Simulation summary

Formula; Symmetry; Functional; Remark; ΔE_f [eV atom⁻¹]; experiment
MoSi2-type AlAu2; -; r2SCAN; doubtful: it includes the strain energy of another functional's geometry; -0.32; AlAu2 (phase not stated): formation enthalpy = -25 kcal/mol (298 K)
Ti3CN2; P-3m1, No. 164; LDA; doubtful: it includes the strain energy of another functional's geometry; -1.79; -